## non-crystalline InGaZnO4, O atom (neighbours Ga at 1.84 Å (which has 4 O), Ga at 1.84 Å (4 O), Zn at 2.03 Å (4 O); 3.77 Å from the defect) at an O vacancy (charge 0; the missing O was bonded to 1 In and 2 Ga; nearest metals Ga at 1.9 Å, In at 2.2 Å, Ga at 3.0 Å, In at 3.0 Å and Zn at 3.5 Å), spectral broadening 1 eV, measured ZnO peak used as the energy calibration standard
r2SCAN with a full core hole results
remark: not checked against measurements; a learned potential made the glass; includes a lasting rearrangement of the glass
peak cross-section of the O K-edge absorption (1st of 4 peaks): 1.09 Mb
peak cross-section of the O K-edge absorption (2nd of 4 peaks): 1.04 Mb
peak cross-section of the O K-edge absorption (3rd of 4 peaks): 0.63 Mb
peak cross-section of the O K-edge absorption (4th of 4 peaks): 0.40 Mb